Computed values

[r2SCAN meta-GGA] CaAuP (P63/mmc): E_f = -1.01 eV/atom
[r2SCAN meta-GGA] Lu2 S4 Zr1 (Cmmm, no. 65): E_f = -2.11 eV/atom